Calculated properties

the aqueous cleavage of the Si-O bond of SiF3-OTi(OH)3 (a cluster model of a silicate of Ti) by OH⁻, 3 further explicit waters, etchant at 1 mol/L, associative path | PBE0-D3(BJ)/SMD//B3LYP-D4 (remark: this method missed its lab check; includes the metal's uptake of water; the metal may hold too few waters; forms with a further bridge, which can be much lower, were left out) | ΔG of the reactant complex vs. separated reactants (25 °C) -44.4 kJ/mol | Gibbs free energy difference ΔG at 25 °C of transition state 1 (Si-O formation accompanied by H transfer) with respect to the sum of the isolated reactants -24.7 kJ/mol | free energy of intermediate 1 (adduct) at 25 °C with respect to the separated reactants -62.8 kJ/mol | Gibbs free energy of TS2 (Si–O bond formation) relative to the separated reactants at 25 °C -22.4 kJ/mol | ΔG(separated reactants → adduct Int2) at 25 °C -33.1 kJ/mol | Gibbs energy ΔG at 25 °C of the third intermediate (an adduct) referenced to infinitely separated reactants -21.7 kJ/mol
amorphous 2:1:3 indium-gallium-zinc oxide, Zn atom (neighbours O at 1.90, 1.98, 1.99 and 2.04 Å; nearest metal Zn at 2.82 Å; 2.39 Å from the defect) at an O vacancy (charge +2; the missing O was bonded to 2 In and 1 Zn; nearest metals Zn at 2.4 Å, Zn at 2.6 Å, In at 2.7 Å, In at 3.0 Å and In at 3.1 Å) | HSE06 ΔSCF on r2SCAN geometries (remark: not checked against measurements; a learned potential made the glass; without the cell's charged background, about 0.2 eV higher per unit of positive charge) | ΔBE(Zn 2p) relative to the Zn mean in the defect-free film 0.76 eV
low quartz (silicon(IV) oxide), complex formed by a substitutional aluminum impurity at the silicon site and a substitutional sulfur impurity at the oxygen site, charge 0, spin 1/2, about C1 symmetry, nucleus: O with 2 Si at 1.59 to 1.62 Å, 3.02 Å from the atom with the most spin | DD-PBE0 on HSE06 geometries | ¹⁷O isotropic hyperfine coupling constant -3.71 MHz | ¹⁷O anisotropic HFCC A_aniso (A∥ = A_iso + 2A_aniso) -4.14 MHz | e²qQ/h for ¹⁷O -5.46 MHz | spin-up minus spin-down electron count in the atom's Voronoi cell 0.023 electrons
silicon (100)-(2×1) with a single fluorine on each dimer atom, etch step Br(g) → Br (on its neighbour Si), with the surface's Si-Si parted (the first reaction of Br• near the Si-Si dimer bond of (*Si)2(*SiF)SiF), 1.18 nm² cell | rev-vdW-DF2//r2SCAN+rVV10 (remark: r2SCAN+rVV10 missed its lab check on barriers; a barrierless path may exist; a lower path may exist; another bond may react more easily; its electronic state is in doubt; other bonds change too; semilocal DFT tends to lower or remove radicals' barriers; the etchant has already bound at the start; the path was followed in a higher electronic state; the saddle may be that of another motion) | ΔE‡ relative to the initial state 0.10 eV
molybdenum (Im3̄m), Cr substituting for Mo at a ⟨100⟩ edge dislocation, Burgers vector ⟨100⟩, line along ⟨011⟩, glide plane (011), one defect per 8.9 Å of line | PBEsol (remark: the same calculation in r2SCAN missed its lab check in other metals) | dislocation binding energy Eb (Eb > 0 means attraction) 1.11 eV
gaseous Ru(CO)2(NH3), name: amminedicarbonylruthenium | G0W0@ωB97X-D3(BJ)//ωB97X-D3(BJ) (remark: not checked against measurements) | negative of the energy of occupied level 7 relative to vacuum, counted from the highest, degenerate levels grouped 14.5 eV | negative of the energy of occupied level 8 relative to vacuum, counted from the highest, degenerate levels grouped 14.9 eV | negative of the energy of occupied level 9 relative to vacuum, counted from the highest, degenerate levels grouped 17.6 eV | negative of the energy of occupied level 10 relative to vacuum, counted from the highest, degenerate levels grouped 18.2 eV | negative of the energy of occupied level 11 relative to vacuum, counted from the highest, degenerate levels grouped 18.4 eV | negative of the energy of occupied level 12 relative to vacuum, counted from the highest, degenerate levels grouped 29.6 eV
atomic I adsorbed on Co/Si-terminated CoSi(100) precovered with 1.9 (EtCp) per nm², 1.56 nm² cell | r2SCAN+rVV10//rev-vdW-DF2 (remark: the same calculation in rev-vdW-DF2 missed its lab check on clean surfaces; the slab's lower magnetic state isn't used) | ΔE_ads (negative for stable adsorption) -2.92 eV
180° domain wall on (010) in ferroelectric orthorhombic Pca2_1 HfO₂ with Mg substituted for Hf at the wall, with the tetragonal pattern kept and the polar layers in register, charge -2, defect at (0, 0, 0) of the non-polar parent's cell, one defect per 53 Å² of wall, wall moving with oxygen staying in its cation tetrahedron | LDA on r2SCAN+rVV10 geometries (remark: not checked against measurements; uncorrected for its images' field, which can attract the wall; may be far too low, as this method favours a form midway through the step) | barrier to the wall stepping through the defect in the more favorable direction 0.121 eV | Ea for the wall step through the defect, harder direction 0.391 eV
bare (110) face of In₀.₅Ga₀.₅As, surface In atom (bonded to 3 As, and to F of the adsorbate; 0.4 Å below the adsorbate-free surface's top heavy atom) beside reacted NF3 (split into F2N (on As) and F (on Ga and In)), coverage 0.69 per nm² | r2SCAN on r2SCAN+rVV10 geometries (remark: the alloy is an ordered stand-in; other products may be lower) | Bader charge on In in the ground state 0.97 e | q_Bader(In) with the core hole (hole charge included) 1.08 e
reaction of SiI₂(CH₃)₂ with HI to form SiI₃CH₃ and CH₄ in the gas phase | ωB97M-V//ωB97X-D3(BJ) (remark: this method missed its lab check on activation energies) | activation enthalpy at 298 K relative to the separated reactants on the singlet surface 189.2 kJ/mol
amorphous In-Zn-O with In:Zn = 2:1, O atom (bonded to 3 In; 2.97 Å from the defect) at an O vacancy holding one H (charge -1; as H on metal; the missing O was bonded to 2 In and 2 Zn; nearest metals Zn at 2.1 Å, Zn at 2.2 Å, In at 2.5 Å, In at 2.5 Å and In at 3.2 Å) | r2SCAN (remark: such values missed their lab check; a learned potential made the glass; the structure isn't a minimum in HSE06; it may ionize in a larger cell; metals trap two of the electrons, and in HSE06 such forms are almost never as stable as charge +1; includes a lasting rearrangement of the glass) | ¹⁷O quadrupole coupling constant (C_Q) 5.25 MHz | asymmetry ηQ of the quadrupole coupling tensor 0.53
amorphous InGaZnO4 with 6.9 OH per nm², Ti atom (in Cl2HOTi; bonded to O and 2 Cl, and to 2 O of the surface) of the adsorbed product of the step O-TiCl3* + H2O → O-TiCl2(OH)* + HCl (earlier: TiCl4 binds at O-H and loses Cl as HCl), coverage 0.86 per nm² | HSE06 ΔSCF on r2SCAN+rVV10 geometries (remark: not checked against measurements; one small patch, and a learned potential made the glass; the surface is metastable, as it has a lower form; the product may have lower forms; less sure, as electrons probably drifted into a level that the hole pulls down; less sure for a transition metal in a compound) | Ti 2p3/2 CLS relative to Ti coordinated to 4 Cl in an isolated TiCl₄ molecule -2.01 eV
O (interstitial) at the commensurate heterointerface of NiAl(110) with the N-terminated (0001̄) surface of wurtzite AlN, one solute atom per 0.93 nm², matched at 8:11 surface cells, rotated by 12.4°, AlN strained by 3.7% and -2.7% | PBEsol (remark: not checked against measurements; an idealized interface, with no sites tried inside the AlN) | E_seg at the most stable site, relative to a bulk NiAl interstitial site (negative = bound) -2.75 eV
monoclinic hafnium(IV) oxide (P2₁/c), complex formed by a substitutional magnesium impurity at the hafnium site and a substitutional titanium impurity at the hafnium site, net spin 0 μB at charge 0 and 1 μB at charge -1, in a metastable form at charge 0 | HISS (remark: may be a broken-symmetry spin state; one charge is never the lowest (negative U); such values missed their lab check) | vertical emission energy for radiative electron capture at charge state 0 4.03 eV
intact Si–O bond near the interface between HfO₂ and Si(001), 0.1 Å into the Si from interface 2, the lower (001) face of Si against HfO2, total charge 0, reaction: Si-O + H2 → Si-H + H-O | r2SCAN+rVV10 (remark: one path at one site in one model; the products have a lower arrangement; not checked against measurements) | energy of the reaction-path end point relative to the neutral site and H₂ at infinite separation 1.77 eV
V_O defect in the interface region of SiO₂ on GaN(11̄00), 0.7 Å into the amorphous SiO2 from interface 1, total charge 0, reaction: the O vacancy + H2 → 2 H on its cations | r2SCAN (remark: one path at one site in one model; an end point may not be fully relaxed; the path dips below its end; the end differs between HSE06 and r2SCAN; not checked against measurements) | total-energy change from initial to final state 0.98 eV
W(110)/amorphous Al₂O₃/W(110) with an excess of 6.2 O atoms nm⁻², O atom (bonded to 1 Si at 1.66 Å and 3 Al at 1.96 to 2.05 Å; bonded to the added Si; 3.2 Å into the amorphous Al2O3 from the electrode's outer plane) at Si on Al's site (3.1 Å into the amorphous Al2O3 from the electrode's outer plane) in a stack | PBEsol ΔSCF on r2SCAN geometries (remark: atoms' shifts narrowly missed their lab check; one small model of the interface; the stack has a lower, rebuilt form; includes a wider rearrangement of the stack; the oxide's binding energies are probably too high) | O 1s core-electron binding energy (CEBE) from the Fermi level, with one-line calibration to experiment 533.17 eV
sapphire (aluminum(III) oxide), complex formed by a substitutional yttrium impurity at the aluminum site and the oxygen vacancy, net spin 0 μB at charge +2 and 1 μB at charge +1, in a metastable form at charge +1 | r2SCAN (remark: such values missed their lab check) | energy released on relaxing charge state +2 from the equilibrium geometry of charge state +1 to its own 1.42 eV | Huang–Rhys factor S for relaxation in charge state +2 from the geometry of charge state +1 22 | effective mode energy in charge state +2, one-dimensional +2/+1 configuration coordinate 57 meV | energy released on relaxing charge state +1 from the equilibrium geometry of charge state +2 to its own 1.43 eV | Huang–Rhys factor S for relaxation in charge state +1 from the geometry of charge state +2 21 | effective mode energy in charge state +1, one-dimensional +2/+1 configuration coordinate 58 meV
zinc-blende AlAs (F-43m), interstitial P, charge -1, no free-carrier scattering, 1e20 defects/cm³ | r2SCAN + T-matrix and Boltzmann transport (remark: this method missed its lab check on dopants that give free carriers; the defect's scattering is probably a little low) | phonon thermal conductivity at 200 K 41.4 W/(m·K) | phonon thermal conductivity at 400 K 25.6 W/(m·K) | phonon thermal conductivity at 600 K 19.2 W/(m·K)
gaseous HfCl3(OEt), name: trichloro(ethoxo)hafnium | G0W0@ωB97X-D3(BJ)//ωB97X-D3(BJ) (remark: not checked against measurements) | negative of the energy of occupied level 13 relative to vacuum, counted from the highest, degenerate levels grouped 21.1 eV | negative of the energy of occupied level 14 relative to vacuum, counted from the highest, degenerate levels grouped 24.5 eV | negative of the energy of occupied level 15 relative to vacuum, counted from the highest, degenerate levels grouped 24.6 eV | negative of the energy of occupied level 16 relative to vacuum, counted from the highest, degenerate levels grouped 31.1 eV
thermal Ir ALD process (precursor: Ir(CH2CHCHCH2)(C5H5), reactant: O₃, substrate: Ir(100)), doses: 10 Pa for 2 s then 100 Pa for 10 s, with 5 s purges | a mean-field microkinetic model on r2SCAN+rVV10//rev-vdW-DF2 (worse than guessing on published processes) (remark: this model missed its lab check; depends on steps whose barriers are unknown; the model has no sink for the precursor's carbon, so any that stays limits growth; self-limited growth) | net growth per cycle (GPC) of Ir at 200 °C 2.1 atoms/nm² | net growth per cycle (GPC) of Ir at 300 °C 2.2 atoms/nm² | net growth per cycle (GPC) of Ir at 400 °C 2.2 atoms/nm²
the gas-phase ligand exchange Al(CH3)2Cl + SnCl4 → Al(CH3)Cl2 + Sn(CH3)Cl3 | CCSD(T)//ωB97X-D3(BJ) (remark: not checked against measurements; its basis overbinds saddles with such heavy atoms, so the barrier is probably too low) | activation enthalpy at 298 K relative to the separated reactants on the singlet surface 0.3 kJ/mol
H-covered InN(0001), reaction GaCl3(g) + H* → GaCl2* + HCl(g) (exchange with a surface group; the molecule's Cl atom bonds to the surface group's H atom, and the rest of the molecule stays on the surface) at a surface In atom, H on three top atoms in four, 1.30 nm² cell | HSE06-D3(BJ)//r2SCAN+rVV10 (remark: not checked against measurements) | binding energy before reaction (negative if bound) -1.87 eV | reaction energy ΔE, separated reactants → separated products -1.32 eV
the reaction CH3OH* + O* → CH3O* + OH* on Ru(0001) precovered with 5.9 O per nm², 1.02 nm² cell | r2SCAN+rVV10//rev-vdW-DF2 (remark: the same calculation in rev-vdW-DF2 missed its lab check on clean surfaces' barriers) | activation barrier with respect to the separately adsorbed reactants 0.39 eV | Ea of the reverse step, with the products adsorbed apart as the reference 0.06 eV | transition-state destabilisation relative to the clean surface, both energies referenced to the gas (positive = less stable) 0.28 eV
diamond-cubic Ge (Fd-3m), Ga on Ge's site next to N on Ge's site, in its lowest form at each charge | HSE06 | ΔE^f (q = 0, hydrostatic, ΔV/V0 = -1.5%) -185 meV | ΔE^f (q = 0, hydrostatic, ΔV/V0 = +1.5%) 176 meV | strain-induced change in formation energy of the defect in charge state 0, most favourable orientation, (001) biaxial strain of -2% -342 meV | strain-induced change in formation energy of the defect in charge state 0, most favourable orientation, (001) biaxial strain of +2% 287 meV | ΔE_form (-1% strain, uniaxial stress ∥ [110], q = 0, most stable orientation) -81 meV | ΔE_form (+1% strain, uniaxial stress ∥ [110], q = 0, most stable orientation) 72 meV
amorphous 3:1:1 indium-gallium-zinc oxide, O atom (bonded to 2 In and 1 Zn; 2.83 Å from the defect) at interstitial H (charge +1; as a hydroxyl; nearest metals In at 2.5 Å, Ga at 2.6 Å, Zn at 2.6 Å, In at 2.6 Å and In at 2.7 Å) | r2SCAN (remark: such values missed their lab check; a learned potential made the glass) | ¹⁷O quadrupole coupling constant (C_Q) 4.27 MHz | asymmetry ηQ of the quadrupole coupling tensor 0.42
amorphous Ga-Zn-O with Ga:Zn = 1:2, O atom (bonded to 4 Zn; 3.53 Å from the defect) at an O vacancy (charge +2; the missing O was bonded to 2 Ga and 2 Zn; nearest metals Zn at 2.1 Å, Ga at 2.5 Å, Ga at 2.6 Å, Ga at 2.6 Å and Zn at 2.7 Å) | r2SCAN (remark: such values missed their lab check; a learned potential made the glass) | ¹⁷O quadrupole coupling constant (C_Q) 2.15 MHz | asymmetry ηQ of the quadrupole coupling tensor 0.64
splitting of SiFCH₃* into CH₃* and SiF* on the silicon-terminated (021) face of ZrSi₂ (c the shortest axis, b the longest) | optB88-vdW//rev-vdW-DF2 (remark: the same calculation in rev-vdW-DF2 missed its lab check) | activation barrier relative to the adsorbed reactant 1.39 eV
amorphous 1:2:1 indium-gallium-zinc oxide, O atom (bonded to 1 In and 2 Ga; 3.29 Å from the defect) at interstitial H (charge +1; as a hydroxyl; nearest metals Ga at 2.5 Å, Zn at 2.5 Å, Zn at 2.6 Å, In at 2.8 Å and Ga at 3.0 Å) | r2SCAN (remark: such values missed their lab check; a learned potential made the glass) | ¹⁷O quadrupole coupling constant (C_Q) 5.45 MHz | asymmetry ηQ of the quadrupole coupling tensor 0.43
bare Pt(111) substrate, ordered monolayer of the alcohol C10H5F17O (R-OH → RO* + ½ H2, R = 1H,1H,2H,2H-perfluorodecyl), 3.75 molecules per nm², 1 per cell | optB88-vdW on rev-vdW-DF2 geometries (remark: this kind of calculation missed its lab check; such changes were mostly too negative; noisy by about 0.05 eV) | work function shift ΔΦ on coating 0.31 eV
O vacancy with 2 N in place of 2 O beside it near the interface of amorphous HfO2 on monolayer WS2, 1.1 Å into the amorphous HfO2 from interface 1 | HSE06+D3(BJ) (remark: one site in one model; this method missed its lab check) | isotropic 14N hyperfine splitting constant of the atom bearing the most spin density, in the +1 charge state 17.7 MHz
rhodium aluminide (Pm3̄m), substitutional vanadium impurity at the aluminum site, rich limits set by the pure elements or spontaneous vacancies, ignoring other compounds | RPBE on r2SCAN geometries (remark: not checked against measurements) | solution energy of V under Rh-rich conditions, relative to bulk V -0.10 eV | solution energy of V under Al-rich conditions, relative to bulk V 1.49 eV